{"formula": "Sc8Cu2Al", "sg": "C2/m", "xc": "r2SCAN", "nearest neighbours (Cu–Cu) [Å]": 2.68, "nearest neighbours (Sc–Cu) [Å]": 2.70, "nearest neighbours (Sc–Al) [Å]": 2.89}
{"formula": "AgVO2(SeO3)", "sg": "Pbcm", "xc": "r2SCAN", "mean Bader basin volume (Ag) [Å³]": 18.7, "mean Bader basin volume (V) [Å³]": 6.7, "mean Bader basin volume (Se) [Å³]": 15.1, "mean Bader basin volume (O) [Å³]": 13.7}
{"formula": "NbRu2Zn", "sg": "Fm-3m", "xc": "r2SCAN", "interband ε2 (0.5 eV)": 88, "interband ε2 (0.75 eV)": 15, "interband ε2 (1 eV)": 5.9, "interband ε2 (1.25 eV)": 9.0, "interband ε2 (1.5 eV)": 17, "interband ε2 (2 eV)": 26}
{"formula": "SrMgF4", "sg": "P2_1", "xc": "r2SCAN", "nearest neighbours (Mg–F) [Å]": 1.91, "nearest neighbours (Sr–F) [Å]": 2.38}